{"compound": "film of hexagonal C(0001) on tetragonal La₂Pd₂O₅(100)", "method": "r2SCAN+rVV10", "remark": "this method failed a lab check: work of separation", "work of separation [J/m²]": 0.36}
{"compound": "film of rhombohedral Bi(01-12) on cubic Ag₂O(110)", "method": "r2SCAN+rVV10", "shortest distance across [Å]": 2.37, "interface dipole [eV]": -0.22}
{"compound": "film of hexagonal WSe₂(0001) on cubic PbTiO₃(100)", "method": "r2SCAN+rVV10", "work of separation [J/m²]": 0.49, "shortest distance across [Å]": 3.00, "interface dipole [eV]": -0.32}
{"compound": "largely disordered MgPt/amorphous HfSiO₄ interface", "method": "r2SCAN", "remark": "a learned potential made the glass; this method failed its lab check", "effective work function [eV]": 3.943}